Simulation summary

- MnFe4CoRh2 in P4/mmm: DFT (r2SCAN) lattice mismatch strain on InP(001) (best symmetry-preserving match) 0.9 %, minimum coincidence cell area A_min on InP(001) for misfit up to 2% 17 Å², misfit strain ε on the InP(001) substrate (optimal simple match with symmetry preserved) 0.9 %, in-plane strain for the best simple epitaxial match to (001)-oriented InP 0.9 %